Calculated properties

Compound	Space group	Functional	Volume [Å³ per atom]
MnFePt	I4mm	MACE-MPA-0 (machine-learned potential)	13.8